cubic strontium manganite, transition: Néel by r2SCAN+U fit to orders -> Weiss temperature θ from a fit to spin-configuration energies -336 K, magnon bandwidth from energy mapping 40 meV, magnon velocity from energy mapping 13.1 km/s